Computed values

compound; space group; system; functional; remark; net spin moment of the cell [μB]; largest spin moment on one atom [μB]
Mo2S3Te; P3m1; As substituting for Te, 1 in 4; PBE+D3(BJ); doubtful; 0.226; 0.024
ordered LiCl₀.₇₅Br₀.₂₅; C2/m, monoclinic; neutral interstitial Br (Brᵢ), biaxially strained by +3% in the (001) plane ({311} in cubic notation), cell of 32 atoms; optB88-vdW; -; 1; 0.365